PbF3, (001) film, about 9 Å thick by MVS -> E_vac − E_CBM 5.41 eV
Bi2Te3 in No. 160, two-dimensional crystal, 3-layer-thick film by rVV10 (remark: doubtful) -> E_vac − E_CBM 4.84 eV; vs experiment: Bi2Te3 (R-3m): electron affinity = 5.2 eV
La3AuS6 in No. 2, (110) surface, 7.1 Å thick by EV93 -> E_vac − E_CBM 3.92 eV
Cd5SeTe4 in Imm2, (010) surface, 11.3 Å film by HSE06 -> E_vac − E_CBM 3.86 eV
NaNpCO5 in Pmn21, (100) surface, 7.3 Å film by HISS -> E_vac − E_CBM 2.85 eV
Zn3SeTe2 in No. 186, (10-10) surface, 10.9 Å thick by HSE06 -> E_vac − E_CBM 3.47 eV
LiYF4 in No. 88, (001) surface, 10.7 Å thick by HISS -> E_vac − E_CBM 1.19 eV
SrTaF7 in No. 11, (010) surface, 10.8 Å thick by MS-PBEl -> E_vac − E_CBM 3.62 eV